- tetragonal dinickel boride (space group I4/mcm), Ta-for-Ni substitution, site fraction 1/16: GGA-PBEsol substitution energy 0.26 eV
- monoclinic TiMo3Ge8 (space group Pm): r²SCAN volume 15.9 Å³/atom
- Pt3Pd2 (space group I4/mmm), (110) surface, 5.8 Å film: GGA-PBEsol density of states within about 0.2 eV of the Fermi level 1.907 states/eV per atom
- V3GaN (space group Cmcm), neutral N vacancy, 30-atom cell, from the pure elements: SOGGA (remark: doubtful: it includes the strain energy of another functional's geometry) defect formation energy 3.90 eV